Calculated properties

F-43m CdSe (110) covered by F-43m ZnTe (110) by DFT-HSE06 -> band offset VBM(film) − VBM(substrate) 0.89 eV [experiment: the interface of ZnTe with CdSe (zincblende): valence band offset 0.64 eV (in size, film, type II alignment, x-ray photoelectron spectroscopy)]
P4/nmm BiOF(001) on Cmcm NaAlF4(010) by r2SCAN+rVV10 with HSE06 band edges -> band offset VBM(film) − VBM(substrate) 2.32 eV
R-3m RbPrSe2(10-14) on F-43m CdSe(110) by r2SCAN+rVV10 with HSE06 band edges (remark: 4f levels left out) -> band offset VBM(film) − VBM(substrate) -0.02 eV, band offset CBM(film) − CBM(substrate) 1.10 eV
P-4m2 AlInAs2 (100) [zincblende (110)] covered by F-43m InP (110), coincidence cell 3 by r2SCAN+rVV10 with dielectric-dependent hybrid r2SCAN band edges (remark: this method missed its lab check) -> band offset VBM(film) − VBM(substrate) -0.21 eV, band offset CBM(film) − CBM(substrate) -0.27 eV
P63mc GaN (10-10) covered by Fm-3m ScN (100) by r2SCAN+rVV10 with dielectric-dependent hybrid r2SCAN band edges (remark: this method missed its lab check) -> band offset VBM(film) − VBM(substrate) 1.60 eV, band offset CBM(film) − CBM(substrate) -1.19 eV
P42/mnm GeO2(100) on I4/mmm Ba4As2O(110) by r2SCAN+rVV10 with HSE06 band edges -> band offset VBM(film) − VBM(substrate) -4.62 eV, band offset CBM(film) − CBM(substrate) -2.01 eV
I-42d CuGaTe2(103) on I-42d AgGaSe2(103) by DFT-HSE06 (remark: not checked against measurements) -> band offset VBM(film) − VBM(substrate) 0.84 eV, band offset CBM(film) − CBM(substrate) 0.65 eV
P-4m2 AlInP2 (100) [zincblende (110)] covered by F-43m InP (110) by r2SCAN+rVV10 with HSE06 band edges -> band offset VBM(film) − VBM(substrate) 0.26 eV, band offset CBM(film) − CBM(substrate) -0.54 eV